DFT results

Calculations on BaPaTaO6 [Pna21] with r²SCAN yield an electronic permittivity of 4.38, a lowest optical vibration at Γ of 48 cm⁻¹ and a highest vibration at Γ, with the longitudinal shift of 836 cm⁻¹.
With r2SCAN+rVV10, we obtain for a (100) slab of CaSrSiO₄ [P2₁/c, monoclinic] a surface energy of 1.10 J/m2.